DFT results

1. aqueous conversion of [InF(H2O)5]²⁺ (octahedral, singlet) to [InF(H2O)7]²⁺ (dodecahedral, singlet), H₂O(l) used to balance the equation: PBE0-D3(BJ)/SMD//B3LYP-D4 with no outer waters (remark: not checked against measurements) standard free energy change ΔG° at 25 °C 45.5 kJ mol⁻¹